HSE06 on r2SCAN+rVV10 geometries run on Ti-substituted Pca2₁ ZrO2, 6.25% of cation sites, in-plane cell vectors of the polar phase's (111) plane scaled by +3% biaxial strain, own orientation of lowest energy, one special quasi-random Zr30Ti2O64 cell (remark: not checked against measurements; the polar phase is strongly distorted; the best-oriented polar phase is strongly distorted) finished: relative energy (polar Pca2_1 film = 0) = 0.0 meV per formula unit
HSE06 on r2SCAN+rVV10 geometries run on P21/c monoclinic phase of HfO2 with Sr dopants at 3.12% of cation sites and charge-neutralizing O vacancies at 1.56% of sites, in-plane cell vectors of the polar phase's (001) plane scaled by 0% biaxial strain, own orientation of lowest energy, one special quasi-random Hf31SrO63 cell (remark: not checked against measurements) finished: relative energy (polar Pca2_1 film = 0) = -44.9 meV per formula unit
LDA run on P21/c monoclinic phase of ZrO2 with Sc dopants at 6.25% of cation sites and charge-neutralizing O vacancies at 1.56% of sites, in-plane cell vectors of the polar phase's (111) plane scaled by +1% biaxial strain, own orientation of lowest energy, one special quasi-random Zr30Sc2O63 cell (remark: not checked against measurements) finished: relative energy (polar Pca2_1 film = 0) = 24.1 meV per formula unit
r2SCAN+rVV10 run on Y-doped antipolar orthorhombic Pbca Hf0.5Zr0.5O2 with 6.25% Y on the cation sites and 1.56% charge-compensating O vacancies on the O sites, in-plane cell vectors of the polar phase's (111) plane scaled by -1% biaxial strain, own orientation of lowest energy, one special quasi-random Hf15Zr15Y2O63 cell (remark: not checked against measurements) finished: relative energy (polar Pca2_1 film = 0) = -13.3 meV per formula unit
r2SCAN+rVV10 run on polar orthorhombic (Pca21) Hf0.5Zr0.5O2 with La on 6.25% of the cation sites and compensating vacancies on 1.56% of the O sites, clamped to the polar phase's (111) plane at 0% biaxial strain, in its own lowest orientation, one quasi-random Hf15Zr15La2O63 cell (remark: not checked against measurements) finished: relative energy (polar Pca2_1 film = 0) = 0.0 meV per formula unit
r2SCAN+rVV10 run on Ce-substituted Pca2₁ ZrO2, 6.25% of cation sites, in-plane cell vectors of the polar phase's (111) plane scaled by +3% biaxial strain, own orientation of lowest energy, one special quasi-random Zr30Ce2O64 cell (remark: not checked against measurements) finished: relative energy (polar Pca2_1 film = 0) = 0.0 meV per formula unit
HSE06 on r2SCAN+rVV10 geometries run on Ge-substituted Pca2₁ ZrO2, 6.25% of cation sites, in-plane cell vectors of the polar phase's (111) plane scaled by 0% biaxial strain, own orientation of lowest energy, one special quasi-random Zr30Ge2O64 cell (remark: not checked against measurements) finished: relative energy (polar Pca2_1 film = 0) = 0.0 meV per formula unit
r2SCAN+rVV10 run on Ti-doped tetragonal Hf0.5Zr0.5O2 (P42/nmc) with 6.25% of the cation sites substituted, in-plane cell vectors of the polar phase's (111) plane scaled by -2% biaxial strain, own orientation of lowest energy, one special quasi-random Hf15Zr15Ti2O64 cell (remark: this method missed its lab check; the tetragonal cell is distorted, and is tetragonal only on average) finished: relative energy (polar Pca2_1 film = 0) = 4.7 meV per formula unit
LDA run on P21/c monoclinic phase of HfO2 with Ca dopants at 3.12% of cation sites and charge-neutralizing O vacancies at 1.56% of sites, in-plane cell vectors of the polar phase's (111) plane scaled by +2% biaxial strain, own orientation of lowest energy, one special quasi-random Hf31CaO63 cell (remark: not checked against measurements) finished: relative energy (polar Pca2_1 film = 0) = -11.7 meV per formula unit
PBEsol run on P21/c ZrO2 with 6.25% of the cations replaced by Si, in-plane cell vectors of the polar phase's (111) plane scaled by 0% biaxial strain, own orientation of lowest energy, one special quasi-random Zr30Si2O64 cell (remark: not checked against measurements; the monoclinic phase is strongly distorted) finished: relative energy (polar Pca2_1 film = 0) = 15.8 meV per formula unit
r²SCAN run on polar orthorhombic (Pca21) Hf0.5Zr0.5O2 with Ge on 6.25% of the cation sites, clamped to the polar phase's (111) plane at 0% biaxial strain, in its own lowest orientation, one quasi-random Hf15Zr15Ge2O64 cell (remark: not checked against measurements) finished: relative energy (polar Pca2_1 film = 0) = 0.0 meV per formula unit
HSE06 on r2SCAN+rVV10 geometries run on P42/nmc-phase Hf0.5Zr0.5O2 whose cation sites are 6.25% Sc and whose O sites are 1.56% vacant, the vacancies compensating the dopant, in-plane cell vectors of the polar phase's (111) plane scaled by -1% biaxial strain, own orientation of lowest energy, one special quasi-random Hf15Zr15Sc2O63 cell (remark: the same calculation in r2SCAN+rVV10 missed its lab check) finished: relative energy (polar Pca2_1 film = 0) = 29.2 meV per formula unit
r²SCAN run on P21/c monoclinic phase of ZrO2 with Y dopants at 6.25% of cation sites and charge-neutralizing O vacancies at 1.56% of sites, in-plane cell vectors of the polar phase's (001) plane scaled by -3% biaxial strain, own orientation of lowest energy, one special quasi-random Zr30Y2O63 cell (remark: not checked against measurements) finished: relative energy (polar Pca2_1 film = 0) = -25.7 meV per formula unit
HSE06 on r2SCAN+rVV10 geometries run on Al-doped antipolar orthorhombic Pbca ZrO2 with 6.25% Al on the cation sites and 1.56% charge-compensating O vacancies on the O sites, in-plane cell vectors of the polar phase's (001) plane scaled by -1% biaxial strain, own orientation of lowest energy, one special quasi-random Zr30Al2O63 cell (remark: not checked against measurements) finished: relative energy (polar Pca2_1 film = 0) = 8.2 meV per formula unit
LDA run on polar orthorhombic (Pca21) HfO2, clamped to the polar phase's (011) plane at -1% biaxial strain, in its own lowest orientation (remark: not checked against measurements) finished: relative energy (polar Pca2_1 film = 0) = 0.0 meV per formula unit
HSE06 on r2SCAN+rVV10 geometries run on antipolar orthorhombic (Pbca) Hf0.5Zr0.5O2 with Gd on 6.25% of the cation sites and compensating vacancies on 1.56% of the O sites, clamped to the polar phase's (111) plane at +1% biaxial strain, in its own lowest orientation, one quasi-random Hf15Zr15Gd2O63 cell (remark: not checked against measurements) finished: relative energy (polar Pca2_1 film = 0) = -5.1 meV per formula unit